DFT results

O-site vacancy in an amorphous InGaZnO4 model cooled at 3 K/ps, 168-atom supercell, sample 8 / r2SCAN + transition-state theory (remark: a learned potential made the glass; not checked against measurements; corrected for the glass's own relaxation) / trap-limited defect diffusivity at 100 °C as log10(D in cm²/s), E_F at the CBM, trapping in charge state 0: -23.5 / trap-limited defect diffusivity at 200 °C as log10(D in cm²/s), E_F at the CBM, trapping in charge state 0: -18.9 / trap-limited defect diffusivity at 300 °C as log10(D in cm²/s), E_F at the CBM, trapping in charge state 0: -15.9 / trap-limited defect diffusivity at 400 °C as log10(D in cm²/s), E_F at the CBM, trapping in charge state 0: -13.8